Calculated properties

Crystal & System & Method & Remark & Bader effective charge of carbon in the ground state [e] & Bader charge of C with the core hole (hole charge included) [e] & Extra electrons in the adsorbate's Bader volumes with the core hole relative to the ground state (overestimate of charge transfer) \\
\hline
(101) surface of α-cristobalite SiO₂ with a single-silanol density of 4.9 nm⁻² & C atom (in C3H8AlO2; bonded to 3 H and C; one of 2 alike) of the adsorbed product of the step O-AlMe(OiPr)* + H2O → O-Al(OH)(OiPr)* + CH4 (earlier: AlMe2(OiPr) monomer binds at O-H and loses Me as CH4), adsorbate coverage of 0.61 per nm² & r2SCAN on r2SCAN+rVV10 geometries & the product may have lower forms & 0.04 & -1.09 & 0.06 \\